Calculated properties

[LAK on r²SCAN geometries] amorphous In-Ga oxide (In:Ga = 2:1), O atom (bonded to 3 In; 2.80 Å from the defect) at an O vacancy holding one H (charge +1; as H on metal; the missing O was bonded to 2 In and 1 Ga; nearest metals In at 1.9 Å, Ga at 2.0 Å, In at 2.5 Å, In at 3.4 Å and In at 3.4 Å) (remark: such values missed their lab check; a learned potential made the glass): quadrupole coupling C_Q of ¹⁷O = 4.59 MHz